Calculated properties

| formula | symmetry | system | functional | remark | mean electron effective mass [m_e] |
|---|---|---|---|---|---|
| monoclinic Al₂Ga₄Se₃S₃ | Cm, no. 8 | - | PBEsol+D3(BJ) | doubtful | 0.42 |
| rhombohedral WSSe | R3m, no. 160 | two-dimensional (2D) nanosheet, 1 layer | PBE+D3(BJ) | doubtful | 0.69 |
| Sc4Sb3AsSe8Te4 | R3m | - | r²SCAN+D3(BJ) | - | 0.44 |
| rhombohedral Cd₂TiSnO₆ | R3, no. 146 | - | DFT (PBEsol) | - | 0.32 |
| W2Se3S | Cm | sheet, 2 layers | optB88-vdW | doubtful | 0.53 |
| rhombohedral Ge₄TeSe₃ | R3m, no. 160 | - | DFT (PBEsol) | doubtful: the gap is so narrow that the bands may be inverted | 0.37 |
| rhombohedral Y₂LuScO₆ | R3, no. 146 | - | DFT (PBE) | - | 0.66 |
| 3R-WS₂ | R3m, no. 160 | - | r²SCAN+D3(BJ) | - | 0.57 |
| orthorhombic Pb₄Hf₂ZrSnO₁₂ | Amm2, no. 38 | - | DFT (PBE) | - | 0.32 |
| trigonal CdPb₂Cl₆ | P3̄1m, no. 162 | - | DFT (PBEsol) | - | 0.38 |
| monoclinic Sc₄AlInN₆ | C2/m, no. 12 | - | DFT (PBE) | - | 0.47 |
| gamma-InSe | R3m | sheet, 3 layers | optB88-vdW | - | 0.14 |
| Sn2GeZnO4 | Pm | sheet, 2 layers | optB88-vdW | - | 0.91 |
| cubic CsKSe | F4̄3m, no. 216 | - | DFT (PBEsol) | - | 0.33 |
| monoclinic InGaAlAs₃ | Cm, no. 8 | - | DFT (PBEsol) | doubtful: the gap is so narrow that the bands may be inverted | 0.02 |
| triclinic CsKTl₂O₂ | P1̄, no. 2 | - | DFT (PBEsol) | - | 0.42 |
| monoclinic In₆Al₂P₆SbAs | Cm, no. 8 | - | DFT (PBEsol) | - | 0.07 |
| monoclinic Cd₄Zn₂SeSTe₄ | C2, no. 5 | - | DFT (LDA) | - | 0.06 |
| monoclinic Hf₂S₃Se | Cm, no. 8 | - | DFT (LDA) | doubtful | 0.50 |
| hexagonal BN | P6̄m2, no. 187 | two-dimensional (2D) nanosheet, 2 layers | rev-vdW-DF2 | - | 0.94 |
| orthorhombic GaAl₄As₅ | Imm2, no. 44 | - | AM05 | - | 0.09 |
| W₂Mo₂Se₃STe₄ | - | two-dimensional (2D) nanosheet | DFT (PBE) | - | 0.66 |
| monoclinic In₆TeSSe₄ | Cm, no. 8 | two-dimensional (2D) nanosheet, 1 layer | DFT (LDA) | - | 0.17 |
| monoclinic Cd₂Mg₂S₃Te | Pm, no. 6 | - | DFT (PBEsol) | - | 0.18 |
| Hf₂TiSnS₈ | - | two-dimensional (2D) nanosheet | DFT (PBEsol) | - | 0.35 |
| 2H-MoTe2 | P63/mmc | sheet, 1 layer | DFT (LDA) | - | 0.58 |
| tetragonal Hf₄SnGeSi₂O₁₆ | P4̄m2, no. 115 | - | DFT (PBE) | - | 0.69 |
| orthorhombic WMoSe₃Te | Pmn2₁, no. 31 | two-dimensional (2D) nanosheet, 2 layers | PBE+D3(BJ) | doubtful | 0.56 |
| 1T-HfS₂ | P3̄m1, no. 164 | - | DFT (LDA) | - | 0.53 |
| BiSbSeTe2 | R3m | sheet, 1 layer | PBE+D3(BJ) | - | 0.10 |
| monoclinic Al₂TaNbO₈ | P2, no. 3 | - | DFT (PBEsol) | - | 2.41 |
| 24H-CdI₂ | - | two-dimensional (2D) nanosheet, 4 layers | r²SCAN+D3(BJ) | - | 0.47 |